{"compound": "baddeleyite-structured ZrO2(111) with a K(110) overlayer", "method": "r²SCAN+rVV10", "remark": "this method failed a lab check: a work of adhesion's change between two substrates", "work of interfacial separation per unit area [J/m2]": 0.390, "work of adhesion (capped at twice the metal surface energy) [J/m2]": 0.265, "angle of contact [°]": 0}
{"compound": "R32 Ni3Se2(01-12) on P-421m BaTe3(100)", "method": "r²SCAN+rVV10", "shortest interfacial contact distance [Å]": 2.45, "interfacial dipole [eV]": -0.156}